{"formula": "interstitial zinc near the interface between amorphous SiO₂ and amorphous InGaZnO₄ in model 2", "case": "distance to interface 1 = 0.7 Å, in a-SiO₂, CN(O) = 4 at q = +2, CN(O) = 4 at q = 0", "xc": "r²SCAN", "remark": "one site in one model; includes a wider rearrangement of the stack; not converged with the cell's size; the same calculation in HSE06 missed its lab check", "Et − Ev (+2/0), a-InGaZnO₄ [eV]": 1.44}